First-principles data

compound, functional, remark, result
ligand redistribution TiF4(g) + AlCl3(g) → TiClF3(g) + AlCl2F(g), collision-limit rate theory on ωB97M-V//ωB97X-D3(BJ), "not checked against measurements; no saddle was found, and the real rate may be far lower", base-10 logarithm of an upper limit to the limiting high-pressure rate constant k∞ in cm³ molecule⁻¹ s⁻¹ at 100 °C -9.8; base-10 logarithm of an upper limit to the limiting high-pressure rate constant k∞ in cm³ molecule⁻¹ s⁻¹ at 200 °C -9.7; base-10 logarithm of an upper limit to the limiting high-pressure rate constant k∞ in cm³ molecule⁻¹ s⁻¹ at 300 °C -9.6; base-10 logarithm of an upper limit to the limiting high-pressure rate constant k∞ in cm³ molecule⁻¹ s⁻¹ at 400 °C -9.5
the gas-phase dissociation SeH(OEt) → SeH + OEt, CCSD(T)//ωB97X-D3(BJ), not checked against measurements; a structure keeps a stray imaginary mode, bond dissociation energy at 0 K 2.20 eV